Simulation summary

Q: What does MACE-MPA-0 (machine-learned potential) give for triclinic sodium zirconium selenide Na2ZrSe3 (P-1, No. 2)?
A: The formation energy is -1.26 eV per atom.

Task: estimate the PET-OMat-S (machine-learned potential) result for Hf2TiVN4 (Cmmm).
Answer: formation energy -1.58 eV per atom

Task: estimate the PET-OMat-S+D3(BJ) (machine-learned potential) result for trigonal Mg3SSe2 (P-3m1, No. 164).
Answer: formation energy -1.39 eV per atom

Q: What does MACE-MPA-0 (machine-learned potential) give for hexagonal RbAlGeO4 (P63, No. 173)?
A: The formation energy is -2.42 eV per atom.